Simulation summary

CuBe<sub>2</sub>AlTe<sub>4</sub> (I-42m, tetragonal), temperature: 300, mass of: Cu, mass: 107.9
functional: Boltzmann equation in r2SCAN+rVV10, with Cu's mass set to 107.9
mean lattice thermal conductivity at 300 K by the Boltzmann equation in r2SCAN, with one element's mass changed: 13.14 W/(m K)
lattice thermal conductivity in its best direction at 300 K by the Boltzmann equation in r2SCAN, with one element's mass changed: 13.67 W/(m K)
lattice thermal conductivity in its worst direction at 300 K by the Boltzmann equation in r2SCAN, with one element's mass changed: 12.08 W/(m K)
ratio of the best direction's lattice thermal conductivity to the worst's at 300 K by the Boltzmann equation in r2SCAN, with one element's mass changed: 1.13
mean lattice thermal conductivity with one isotope of each element at 300 K by the Boltzmann equation in r2SCAN, with one element's mass changed: 13.74 W/(m K)
mean width of the phonons, as a share of their frequency, at 300 K by the Boltzmann equation in r2SCAN, with one element's mass changed: 0.68 %

Hg<sub>2</sub>Ge<sub>2</sub>AsP<sub>3</sub> (C2, monoclinic)
functional: r2SCAN+rVV10
bulk modulus: 74 GPa

Ca<sub>3</sub>Cu<sub>4</sub>Zn<sub>4</sub>(510) (Immm, orthorhombic)
functional: r2SCAN
surface energy: 0.89 J/m2

MgGa<sub>2</sub>Te<sub>4</sub> (I-4, tetragonal)
functional: HSEsol
formation energy: -0.58 eV/atom

LaNi<sub>4</sub>In<sub>6</sub> (I-42m, tetragonal)
functional: r2SCAN
resistivity at 300 K of a square wire 8 nm wide in r2SCAN, with any correction for spin-orbit coupling: 85.0 μΩ cm
Drude lifetime of the electrons at 300 K in r2SCAN, with any correction for spin-orbit coupling: 18.1 fs
phonon-limited resistivity at 77 K by Ziman's formula in r2SCAN, with any correction for spin-orbit coupling: 10.59 μΩ cm
plasma energy in r2SCAN, with any correction for spin-orbit coupling: 2.21 eV
rise of the phonon-limited resistivity with temperature at 300 K in r2SCAN, with any correction for spin-orbit coupling: 0.351 % per K
ratio of the highest to the lowest resistivity by direction: 1.41

ZrWO4 (I41/amd)
functional: r2SCAN+U
remark: without LO-TO splitting
highest zone-center phonon frequency: 688 cm-1

Zn<sub>5</sub>Al<sub>2</sub>S<sub>8</sub>(112) (I-4m2, tetragonal)
functional: r2SCAN+rVV10
surface energy: 0.68 J/m2

AlGeO3 (P-31m)
functional: HSE06
lattice thermal conductivity in its best direction at 300 K by the Boltzmann equation in HSE06: 50.64 W/(m K)